DFT results

| Formula | Space group | System | Method | Remark | Result |
|---|---|---|---|---|---|
| trigonal InAl₃N₃P | #156 | As(P), 1 out of 4 | r2SCAN+SOC | - | D(E) averaged from about 0.4 eV below to about 0.4 eV above EF 0.067 states/eV per atom |
| Mg2CdZnO4 | P4/mmm | neutral Zn vacancy, 32-atom cell | HSE06 | - | calculated maximum gap around the Fermi energy 1.992 eV; calculated occupied-unoccupied gap 0.000 eV; total magnetization of the cell 2 Bohr magnetons; largest local magnetic moment (spin contribution) 0.186 Bohr magnetons |
| MgZrSb | - | (100)-oriented film, ~11 Å thick, indexed on the ordered crystal's axes, outermost Mg replaced by In | HSE06 | - | calculated band gap 0.00 eV |
| tetragonal Cs₂MgSnTe₄ | #121 | - | HSE06 | - | heat of formation -0.89 eV atom⁻¹ |
| Sc2HfRu3 | P4/mmm | (101) surface, 12.1 Å film | WC | - | work function 3.61 eV |
| triclinic Sn₂HgBi₂(100) surface | #2 | film 8.8 angstroms in thickness | LDA | doubtful | D(E) averaged from about 0.2 eV below to about 0.2 eV above EF 0.460 states/eV per atom |
| stannite Cu₂ZnGeSe₄ | #121 | In(Cu), 1 out of 10 | PBEsol | - | energy of substitution 0.66 eV |
| tetragonal Y₂Sb | #139 | Ge(Sb), 1 out of 10 | PET-MAD-S 1.6 (machine-learned potential) | - | energy of substitution 0.59 eV |
| tetragonal Hf₃Ge₂ | #127 | Pt(Ge), 1 out of 12 | HSE06 | - | D(E) averaged from about 0.4 eV below to about 0.4 eV above EF 0.518 states/eV per atom |
| monoclinic NiAl₂(100) surface | #12 | film 6.4 angstroms in thickness | LDA | doubtful | D(E) averaged from about 0.2 eV below to about 0.2 eV above EF 0.475 states/eV per atom |
| orthorhombic Ta₂Ti₃NbMo₁₀ | #38 | - | MACE-MPA-0 (machine-learned potential) | - | Hill-averaged shear modulus GH 66.75 GPa; Young's modulus (Voigt–Reuss–Hill average) 183.0 GPa; maximum zone-centre vibrational frequency of the computational cell 258.8 cm⁻¹; alloy formation enthalpy from the I4/mmm parent compounds TaNb₂Mo₅ and TaTi₂Mo₅ -4.058 meV/atom; Poisson's ratio from the Hill-averaged bulk and shear moduli 0.371; longitudinal sound velocity vl (polycrystalline) 5.714 km s⁻¹ |
| monoclinic Cd₂Zn₂Se₃Te | #6 | As(Se) (site 5 of 6), 1 out of 12 | r2SCAN+D3(BJ)-ATM | doubtful | total magnetization of the cell 0.333 Bohr magnetons; largest local magnetic moment (spin contribution) 0.109 Bohr magnetons |
| Tl2Sn2S3 | C2/c | - | HSE06 | - | calculated maximum gap around the Fermi energy 1.271 eV; calculated occupied-unoccupied gap 1.271 eV |
| monoclinic Sn₅Ge₄Si₃ | #8 | neutral V(Ge) (next to 2 Ge and 2 Si), 36-atom simulation cell, with respect to the elemental phases | r²SCAN | - | energy of formation 0.31 eV |
| monoclinic ScAgP₂O₇ | #5 | neutral Cuᵢ, simulation box of 33 atoms | Hartree-Fock | doubtful: a missing or small moment may come from starting with too little spin, or none | total magnetization of the cell 0.000 Bohr magnetons; largest local magnetic moment (spin contribution) 0.044 Bohr magnetons |
| Ag2SnS2Te | Cmc21 | - | PBEsol | - | atomic volume 26.2 Å³ per atom |